| formula | symmetry | case | functional | result |
|---|---|---|---|---|
| Cu₂SeBr₂ | Pmmm, #47 | on the lattice of Cu2SBr2 | rev-vdW-DF2 | ⟨dNN⟩ 2.357 Å; ⟨d⟩ from the Se site to its 4 NNs 2.381 Å |
| TiSiC₂ | Cm, #8 | - | PET-OMat-S (machine-learned potential) | lowest q = 0 optical phonon frequency ν_opt (minus sign if imaginary) 56.38 cm^-1 |
| ordered ZnS₀.₆₂₅Se₀.₃₇₅ | P3m1, #156 | +2% biaxial strain in the (0001) plane, other dimensions held | HSE06@PBE | calculated electronic band gap 2.40 eV |
| PtPd2NiSi4 | Pm | +1.5% biaxial strain in the (001) plane | DFT (PBE) | lattice parameter a 5.602 Å; b 3.556 Å; lattice parameter c 5.889 Å; theoretical density 8.197 g/cm^3; ⟨dNN⟩ 2.399 Å; shortest Ni–X distance (X in the first shell) 2.364 Å |
| TaSiC₂ | P6₃mc, #186 | - | PET-MAD-S 1.6 (machine-learned potential) | Voigt–Reuss–Hill shear modulus 107.8 GPa; E_Hill 275.3 GPa; C11 364.1 GPa; C12 88.59 GPa; C13 133.5 GPa; C33 434.0 GPa |
| ordered Hf₀.₅Zr₀.₅O₂ | P2₁/m, #11 | -0.5% uniaxial strain along [100] | PET-OMat-S (machine-learned potential) | mean atomic volume 11.4 Å3/atom |
| La2V6Co11 | R-3m | - | DFT (PBE) | lattice parameter a 8.659 Å; lattice parameter c 11.98 Å |
| iridium vanadium oxide (Ir₃VO₈) | Cmmm, #65 | - | DFT (PBE) | E_f -1.19 eV/atom |